Computed values

With PBEsol ΔSCF on HSE06 geometries, we obtain for a Si atom (bonded to 1 O at 1.69 Å and 3 Si at 2.35 to 2.45 Å; 1.7 Å from the defect's centre; 2.6 Å into the Si from the interface) at a regular Si-Si bond with added S (charge 0; 1.6 Å into the Si from the interface) in a stack of model 2 of the SiO2/Si(001) interface (remark: atoms' shifts narrowly missed their lab check; one small model of the interface; the passivant doesn't stay bonded at the defect; the named bond stays whole, and another breaks; the frozen core made Si's shifts 12% too large in test molecules) a silicon 2p core-electron binding energy relative to its average inside the Si with the defect absent of 0.90 eV, a Si 2p core-level shift in the initial-state approximation, relative to the average for atoms inside the silicon in the absence of the defect of 0.67 eV and a Si 2p final-state shift, referenced to the mean peak position in the interior of the pristine Si of 0.23 eV.

With PBE0-D3(BJ), we obtain for gaseous [InF3]2 an electric dipole moment of 0.01 D, an ε_HOMO of -11.41 eV, a computed HOMO/LUMO gap, ΔEH-L of 7.75 eV, a zero-point vibrational energy (ZPVE) of 31.6 kJ mol⁻¹, a molar entropy under standard conditions of pressure, 298 K of 451 J/(mol K) and a wavenumber of the strongest IR-active mode in the harmonic approximation of 451 cm⁻¹.

With r²SCAN with semicore states, we obtain for an In atom (bonded to 6 O at 2.03 to 2.35 Å) in amorphous In2O3 (defect-free, quenched sample 4) (remark: such values missed their lab check, which had only other elements; a learned potential made the glass) a ¹¹⁵In NMR quadrupolar coupling parameter C_Q of -256 MHz.

Calculations on an O atom (bonded to 2 In and 2 Zn; 2.68 Å from the defect) at interstitial H (charge -1; as H on metal; nearest metals Zn at 1.6 Å, Zn at 1.8 Å, Zn at 2.3 Å, Zn at 3.1 Å and In at 3.3 Å) in amorphous In-Zn-O with In:Zn = 1:2 with DFT (r2SCAN) (remark: not checked against measurements; a learned potential made the glass; usually not the lowest form at this charge; includes a lasting rearrangement of the glass; without the cell's charged background, about 0.2 eV higher per unit of positive charge; with the core hole its sign may differ) yield an initial-state contribution to the O 1s binding energy shift from the average over O atoms in the defect-free film of -0.04 eV and a defect-induced initial-state shift in the O 1s binding energy of the same atom of 0.06 eV.

With r²SCAN-D4/SMD//B3LYP-D4 with no outer waters and a literature proton hydration energy, we obtain for the acid dissociation [TaOF3(OH)(H2O)]⁻ ⇌ [TaOF3(OH)2]²⁻ + H⁺ in aqueous solution (remark: the same calculation in ωB97M-V/SMD missed its lab check; the method's mean absolute error on like measurements is 4.0 log units) an acid dissociation exponent at 25 °C of 10.7.

Calculations on the reaction chain-C6* → CCCC* + C2* on Ni-terminated δ-Ni2Si(100) (axes b < a < c) (chain-C6: a chain of bare carbon atoms) with harmonic transition-state theory on RPBE//rev-vdW-DF2 yield a lg(k_fwd/s⁻¹) at 200 °C of -7.8, a lg(k_fwd/s⁻¹) at 300 °C of -4.4, a lg(k_fwd/s⁻¹) at 400 °C of -1.9 and a log10(k_rev/s⁻¹) at 300 °C, per site at unit coverages of -0.2.

With TASK, we obtain for V_O with 2 La replacing 2 adjacent Hf near the a-HfO2/a-In2O3 interface (5.4 Å into the amorphous HfO2 from interface 1) (remark: one site in one model; a metastable level in HSE06; the same calculation in HSE06 missed its lab check) a (+2/+1) charge transition level above the VBM of amorphous In2O3 of 0.81 eV and a (+1/0) charge transition level above the VBM of amorphous In2O3 of 0.15 eV.

With HSE06 on r²SCAN geometries, we obtain for an O atom (neighbours Ga at 1.97 Å (which has 5 O), Zn at 2.01 Å (4 O), In at 2.06 Å (5 O), In at 2.27 Å (6 O); 3.12 Å from the defect) at interstitial H (charge -1; as H on metal; nearest metals Ga at 1.8 Å, In at 2.0 Å, Zn at 2.4 Å, In at 2.5 Å and Ga at 2.8 Å) in amorphous In-Ga-Zn oxide (In:Ga:Zn = 3:2:1) (remark: such values missed their lab check; a learned potential made the glass; usually not the lowest form at this charge; includes a lasting rearrangement of the glass) an electric quadrupole coupling constant C_Q of the O-17 nucleus of -2.99 MHz and an electric-field-gradient (EFG) asymmetry η of 0.69.